First-principles data

orthorhombic PaPtRbS3 in Cmcm, #63
functional: r2SCAN+rVV10
ΔE(VB1–VB2): 0.00 eV

orthorhombic Ti2CaO4 in Pnma, #62
functional: r2SCAN+U
average net Bader charge per Ca atom: 1.55 e
average net Bader charge per Ti atom: 2.03 e
average net Bader charge per O atom: -1.40 e

rhombohedral NpCe3Na4S8 in R-3m, #166
functional: r2SCAN shifted to the HSE06 gap
long-wavelength refractive index: 2.22
ε_inf: 4.95
index of refraction at 589 nm: 2.49
Δn(λ → ∞): 0.207
589 nm birefringence: 0.435
optical absorption edge at 1 μm⁻¹ (direct transitions only): 2.05 eV

monoclinic ZnAu2Pd6 in C2/m, #12
functional: r2SCAN meta-GGA
imaginary dielectric function ε2 (interband only) at 0.5 eV: 75
imaginary dielectric function ε2 (interband only) at 0.75 eV: 57
imaginary dielectric function ε2 (interband only) at 1 eV: 50
imaginary dielectric function ε2 (interband only) at 1.25 eV: 38
imaginary dielectric function ε2 (interband only) at 1.5 eV: 31
imaginary dielectric function ε2 (interband only) at 2 eV: 19

Cs2Ni3CoF12 in C2/m
functional: r2SCAN+U
first-neighbor distance r(Co–F): 1.91 angstrom
first-neighbor distance r(Ni–F): 1.92 angstrom
first-neighbor distance r(Cs–F): 3.12 angstrom

cubic Ga3RhTi in Pm-3m, #221
functional: r2SCAN meta-GGA
magnetic moment per atom: 0.00 μB/atom

TmCu2In in Fm-3m
functional: r2SCAN meta-GGA
electron occupation of the 5d subshell per thulium atom: 2.5
EF-referenced center of mass of the occupied Tm 5d partial DOS: -2.47 eV
electron occupation of the 3d subshell per copper atom: 9.7
EF-referenced center of mass of the occupied Cu 3d partial DOS: -3.17 eV
electron occupation of the 5s subshell per indium atom: 1.1
EF-referenced center of mass of the occupied In 5s partial DOS: -6.29 eV

orthorhombic Ce2LaLiN4 in Cmcm, #63
functional: r2SCAN meta-GGA
formation energy per atom: -1.46 eV atom⁻¹